When orthorhombic antiperovskite Ba3GeO is calculated with r2SCAN, the modulus of rigidity is 22 GPa and the modulus of elasticity is 56 GPa.